Computed values

Calculations on the reaction O-H* + O-SiH2Cl* → (O)2SiH2* + HCl (later ligand exchange; following O-H* + SiH2Cl2 → O-SiH2Cl* + HCl; the grafted Si is bonded to one O of the surface) on hydroxylated α-Al2O3(0001), with 15.3 bridging OH per nm² (1.37 nm² cell) with rev-vdW-DF2//r2SCAN+rVV10 (remark: not checked against measurements) yield a ΔE to the non-interacting products (reaction energy) of 0.73 eV, a reaction energy, final state = products on the surface before desorption of 0.42 eV and a product desorption energy of 0.31 eV.

Calculations on the band of the umbrella of CH3 bonded to N (mixed with the antisymmetric deformation of CH3 bonded to N; 7 modes per cell) at the reacting site after the step Si-H* + Hf(NMe2)4 → Si-Hf(NMe2)3* + HNMe2 on hydrogen-covered (100) face of Si₀.₅Ge₀.₅ (2×1 phase, one H bound to each dimer atom) (computational cell 1.2 nm² in area) with rev-vdW-DF2 (remark: one random arrangement of the alloy; the product may have lower forms) yield a harmonic band position averaged over modes with intensities as weights of 1406 1/cm.

Calculations on a vacancy of P in zinc-blende InP (space group F-43m) (charge +2, spin 1/2, about C3v symmetry, nucleus: In with 4 P at 2.55 to 2.59 Å, 3.98 Å from the atom with the most spin, mean of 6 alike) with PBEsol on HSE06 geometries (remark: this charge is never the stable one; the isotropic part lacks core polarization) yield a ¹¹⁵In isotropic hyperfine constant of 35.0 MHz and a ¹¹⁵In anisotropic HF coupling A_aniso (A∥ = A_iso + 2A_aniso) of 1.99 MHz.

With r2SCAN-D4//ωB97X-D3(BJ), we obtain for the dissociation of gaseous CF₃CH=CHF into CF₃CCHF and H (parent molecule: (E)-1,3,3,3-tetrafluoropropene) (remark: not checked against measurements) an energy required to break the bond at T = 0 K of 4.75 eV.

Calculations on a Ga atom (neighbours O at 1.94, 1.96, 1.97, 2.02 and 2.24 Å; H at 1.65 Å; nearest metal Ga at 2.94 Å; 1.65 Å from the defect) at an O vacancy holding one H (charge 0; as H on metal; the missing O was bonded to 3 Ga; nearest metals Ga at 1.7 Å, Ga at 1.8 Å, Ga at 1.9 Å, Ga at 3.3 Å and Ga at 3.3 Å) in amorphous Ga2O3 with DFT-r2SCAN (remark: a learned potential made the glass; this form is never the stable one in HSE06) yield a s-orbital spin population in the atom's PAW sphere of 0.029 electrons, a p-electron spin moment of the atom within its PAW sphere of 0.027 electrons and a d contribution to the atomic spin moment inside the PAW sphere of 0.007 electrons.

Calculations on the surface reaction NH₃_ads + I_ads → NH₂_ads + HI_ads on Si-terminated NbSi₂(10-12) with harmonic transition-state theory on rev-vdW-DF2 (remark: this method missed its lab check on barriers) yield a log10 k_fwd (s⁻¹ per site, unit coverages) at 200 °C of -0.1, a log10 k_fwd (s⁻¹ per site, unit coverages) at 300 °C of 2.1, a log10 k_fwd (s⁻¹ per site, unit coverages) at 400 °C of 3.7 and a log10 kb (s⁻¹ per site, unit coverages) at 300 °C of 9.1.

With transition-state theory on HSE06-D3(BJ)//r2SCAN+rVV10, we obtain for bis(cyclopentadienyl)dimethylhafnium adsorbed on a full inhibitor layer of (dimethylamino)trimethylsilane (bound by SiMe3(NMe2) + H* → SiC3H9* + C2H7N; 2.8 per nm²), less one molecule per cell, on amorphous SiO2 with 4.1 OH per nm² (1.45 nm² cell) (remark: not checked against measurements; one patch of a glass that a learned potential made; the slab has a lower form; with estimated vibrations) an activation energy for molecular desorption from the Arrhenius equation at 250 °C of 0.74 eV, a lg(k_des/s⁻¹), molecular desorption, T = 150 °C of 8.9, a lg(k_des/s⁻¹), molecular desorption, T = 250 °C of 10.6 and a lg(k_des/s⁻¹), molecular desorption, T = 350 °C of 11.8.

Calculations on the breaking of the Si-N bond of the SiN_x model cluster Si(NH₂)₂(OH)-NHSiH₃ by the H₃PO₄/H₃O⁺ pair in water (with 3 extra water molecules treated explicitly, 1 mol L⁻¹ preassembled etchant, via an associative pathway) with LC-ωPBE-D3(BJ)/SMD//B3LYP-D4 (remark: this method missed its lab check; probably overstates the barrier, as another protonated group would leave first; ωB97M-V's Si-N barriers are far below those from measured etch rates) yield a Gibbs free energy barrier at 25 °C (largest rise from the reactants or any preceding minimum) of 53.7 kJ/mol and a log10(k_Eyring/s⁻¹) per bond at 25 °C with 1 mol/L pre-associated etchant of 3.4.

With DFT-HSE06, we obtain for an arsenic interstitial defect (Asᵢ) in rutile MgF₂ (remark: a lower state may be missing; this method missed its lab check) a lowest stable charge state q of -3 e.

Calculations on AlHCl2 adsorbed on Al-terminated θ-CuAl2(001) with r2SCAN+rVV10//rev-vdW-DF2 (remark: the same calculation in rev-vdW-DF2 missed its lab check on binding energies) yield a Gibbs free energy change on adsorption (harmonic) at 200 °C and 10 Pa of -0.62 eV, a Gibbs free energy change on adsorption (harmonic) at 300 °C and 10 Pa of -0.37 eV and a Gibbs free energy change on adsorption (harmonic) at 400 °C and 10 Pa of -0.12 eV.

With r2SCAN-D4//ωB97X-D3(BJ), we obtain for the gas-phase dissociative ionization e⁻ + MoMe6 → MoMe5 + CH3⁺ + 2 e⁻ (remark: not checked against measurements) a 0 K thermochemical threshold energy of 10.96 eV.

Calculations on the reaction HfCp(OMe)3 → C8H13HfO3* + H* (by C-H scission; HfCp(OMe)3 = (cyclopentadienyl)trimethoxohafnium) at a full inhibitor layer of butanethiol (bound by BuSH → C4H9S* + ½ H2; 5.7 per nm²) on clean (0001) facet of Ru (supercell area 1.57 nm², p_gas = 10 Pa) with transition-state theory on optB88-vdW//r2SCAN+rVV10 (remark: not checked against measurements; from a constrained structure, not a true saddle; the inhibitors move aside, over an unknown barrier; with estimated vibrations) yield an activation energy for reaction out of the adsorbed state from the Arrhenius equation at 250 °C of 4.07 eV, a base-10 logarithm of the unimolecular rate constant from the adsorbed state in s⁻¹ at 250 °C of -30.8 and a lg of the reactive collision probability at the surface at 250 °C of -43.4.